Simulation summary

- Ga4PAs2N (Amm2): r2SCAN meta-GGA mass density 5.182 g/cc, mean nearest-neighbour distance 2.197 Å, unit-cell parameter a 3.772 Å, cell parameter along the b axis 7.546 Å, c-axis length 10.67 Å, ⟨dNN⟩ (N site, 4-fold coordination) 2.110 Å
- AgAlSnS4 (I-4), biaxially strained by +1.6% in the (001) plane: r2SCAN meta-GGA out-of-plane strain ε⊥ for the (001) orientation -2.099 %
- Cs2MnI5Br (I4mm): HSE06 hybrid DFT magnetic moment 0.33 μ_B/atom
- BaSrAgBi (F-43m): HSE06 hybrid DFT computed min. direct gap 0.721 eV